DFT results

iPrOH adsorbed on Mo(110), with half a layer of O in threefold hollows (2×1), coverage 0.89 per nm², intact by r2SCAN+rVV10 -> total Bader charge summed over the adsorbate atoms, net of nuclear charge 0.07 e, change in work function on adsorption (ΔΦ) -1.08 eV
the gas-phase dissociation AlBr3(CO)⁺ → AlBr2(CO)⁺ + Br by ωB97M-V//ωB97X-D3(BJ) (remark: not checked against measurements) -> 0 K dissociation energy 1.15 eV
TiF3 on N/Ti-terminated TiN(100) by optB88-vdW//rev-vdW-DF2 (remark: the same calculation in rev-vdW-DF2 missed its lab check on binding energies) -> free energy of adsorption with harmonic vibrational contributions at 200 °C and 10 Pa -1.39 eV, free energy of adsorption with harmonic vibrational contributions at 300 °C and 10 Pa -1.11 eV, free energy of adsorption with harmonic vibrational contributions at 400 °C and 10 Pa -0.83 eV
native copper oxide, modeled as Cu2O(100) with 5.6 bridging OH groups per nm², versus amorphous SiO2 with 4.1 OH groups per nm², initial uptake of tricarbonyl(trimethylenemethane)ruthenium after the inhibitor (dimethylamino)trimethylsilane (100 Pa; a layer with a one-molecule gap in each cell wherever it stays), precursor pressure of 10 Pa by transition-state theory on rev-vdW-DF2//r2SCAN+rVV10 (no better than guessing on published processes) (remark: this method missed its lab check on sticking probabilities; first steps on ideal surfaces, not a film's selectivity; one patch of a glass that a learned potential made; the limits are for a further step that takes 1 s or no time; the reference surface relaxed to a lower form; the slab has a lower form; this approach missed its lab check on selectivity; uptake on SiO2 is rough; uptake on oxidised Cu may be too low) -> lower bound on log₁₀(r_Cu,ox/r_SiO2) for oxidized Cu at 150 °C -2.0, lower bound on log₁₀(r_Cu,ox/r_SiO2) for oxidized Cu at 250 °C -3.6, upper limit of log10 of the uptake rate on oxidized Cu over that on SiO2 at 150 °C 5.3, upper limit of log10 of the uptake rate on oxidized Cu over that on SiO2 at 250 °C 6.4
gaseous Ir(C6H8)(C5H4Me) (C6H8 has SMILES C1=CCCC=C1), from the crystal with space group P21/c, 4 formula units per primitive cell by rev-vdW-DF2 -> molecular dipole moment 0.96 D, lowest harmonic frequency ω_min 33 cm-1, Ir-C bond length (avg.) 2.192 Å
α-quartz SiO2 [P3221], B on Si's site next to C on Si's site, charge 0, spin 1/2, about C1 symmetry, nucleus: Si with 4 O at 1.60 to 1.66 Å, 1.66 Å from the atom with the most spin by r2SCAN on HSE06 geometries -> net spin within the atom's Voronoi cell -0.003 electrons
In-doped wurtzite GaN with In on 33.3% of cation sites, relaxed lattice parameters and positions (zero stress), one Ga32In16N48 SQS, no configurational averaging by HSE06 hybrid DFT (remark: the same calculation in r2SCAN+rVV10 missed its lab check) -> ε∞ (E ⊥ c) 5.59, out-of-plane optical dielectric constant (parallel to c) 5.76
H interstitial in a stack of amorphous HfO2 between two TaN(001) electrodes with 4.8 more O per nm², interface #1, 1.8 Å from the electrode's outermost atomic layer, 8.0×10¹³/cm² by r2SCAN meta-GGA (remark: one site in one model) -> Bader electron transfer from the defect to the electrode -0.40, H–Ta bond length, the shortest bond of the H atom 1.78 Å, charge state of the H atom by Bader charge partitioning -0.47 e